First-principles data

- baddeleyite (zirconia), vacancy–Sc complex (V_{O}–Sc_{Zr}), charge +2, spin 1/2, on the O site with 3 Zr at a mean 2.09 Å, about C1 symmetry, nucleus: O with 2 Zr at 2.05 to 2.18 Å and 1 Sc at 2.11 Å, 2.51 Å from the atom with the most spin: PBEsol on HSE06 geometries isotropic ¹⁷O hyperfine coupling a -17.5 MHz, axial ¹⁷O hyperfine coupling b (A∥ = a + 2b) -26.2 MHz, quadrupole coupling eQVzz/h of ¹⁷O 2.03 MHz, net spin on the atom (in its Voronoi cell) 0.171 electrons